Computed values

crystal  space group  system  measured  functional  result
Cu2HgGeTeS3  Cm, no. 8  temperature: 300  -  DFT (r2SCAN)  κ_L,c(300 K) from DFT (r2SCAN) + phonon BTE 1.11 W/m-K
CdBe4Te5  I-4, no. 82  temperature: 300  -  r2SCAN+rVV10  κ_L,c(300 K) from DFT (r2SCAN) + phonon BTE 11.16 W/m-K
chalcopyrite zinc silicon nitride  -  temperature: 300  -  DFT (r2SCAN)  κ_L,c(300 K) from DFT (r2SCAN) + phonon BTE 57.87 W/m-K; lattice thermal conductivity enhancement on isotopic purification at 300 K (r2SCAN) 4.7 %
NaZn2AlS4  Pmn21  temperature: 300  -  r2SCAN+rVV10  κ_L,c(300 K) from DFT (r2SCAN) + phonon BTE 4.36 W/m-K
CdGa4As4S  Cm, no. 8  temperature: 300  -  r2SCAN+rVV10  κ_L,c(300 K) from DFT (r2SCAN) + phonon BTE 10.99 W/m-K
chalcopyrite cadmium tin phosphide  I-42d, no. 122  -  thermal conductivity 14 W/(m K) (chalcopyrite, 300 K)  DFT (r2SCAN)  κ_L,c(300 K) from DFT (r2SCAN) + phonon BTE 17.71 W/m-K
MgTeO4  P2_1/c, no. 14  temperature: 300  -  DFT (r2SCAN)  κ_L,c(300 K) from DFT (r2SCAN) + phonon BTE 24.73 W/m-K; lattice thermal conductivity enhancement on isotopic purification at 300 K (r2SCAN) 2.71 %
CdZn4Se4S  R3m, no. 160  temperature: 300  -  DFT (r2SCAN)  κ_L,c(300 K) from DFT (r2SCAN) + phonon BTE 7.83 W/m-K